WTeSe [C2/m] | optB86b-vdW | formation energy: -0.30 eV atom⁻¹
orthorhombic PdSrLi [Immm, No. 71] | r²SCAN | formation energy: -0.34 eV atom⁻¹
monoclinic ZrMgSb₂O₈ [P2, No. 3] | r²SCAN | formation energy: -2.36 eV atom⁻¹
MnBi2 [I4/mcm] | r²SCAN | formation energy: 0.09 eV atom⁻¹
orthorhombic Ni₂Mg₃Tb₂ [Cmmm, No. 65] | r²SCAN | formation energy: -0.27 eV atom⁻¹
rhombohedral NbYN₂ [R-3m, No. 166] | GGA-PBE | formation energy: -1.36 eV atom⁻¹
LiMg2F5 [P21/m] | r²SCAN | formation energy: -3.63 eV atom⁻¹
LiReO2F4 [P-421m] | r2SCAN+rVV10 | formation energy: -2.45 eV atom⁻¹
trigonal Pb₂AgCuLu₂ [P3m1, No. 156] | r²SCAN | formation energy: -0.39 eV atom⁻¹
monoclinic ZnAl₂S₄ (zinc thioaluminate) [P2₁/m, No. 11] | r2SCAN+rVV10 | formation energy: -1.18 eV atom⁻¹
tetragonal Pa₉Lu [P4/nmm, No. 129] | GGA-PBEsol | formation energy: 0.05 eV atom⁻¹
tetragonal NbZr₄Te₄ [I4/m, No. 87] | r²SCAN | formation energy: -0.93 eV atom⁻¹